Calculated properties

triclinic La2O6SiZn (P-1); DFT (PBEsol); bulk modulus: 75 GPa
triclinic MoO6W (P1); r²SCAN+U; V/N: 13.3 Å^3/atom
tetragonal magnesium bismuthate(213) (P42/mnm); r2SCAN meta-GGA; ionization potential (IP): 6.31 eV
MgSc2O4 (Fd-3m), temperature: 300; Boltzmann equation in the hybrid HSE06; direction-averaged lattice thermal conductivity κ_lat at 300 K from the HSE06 phonon BTE: 23.15 W m-1 K-1; min. principal κ_L (300 K, BTE, HSE06): 23.15 W m-1 K-1; ratio of largest to smallest principal lattice thermal conductivity at 300 K from the phonon Boltzmann equation at the HSE06 level: 1.00; average phonon broadening relative to mode frequency at 300 K from the BTE with the HSE06 hybrid functional: 1.10 %; ratio of coherences' conductivity κ_C to total lattice thermal conductivity at 300 K (Boltzmann equation, HSE06): 2.95 %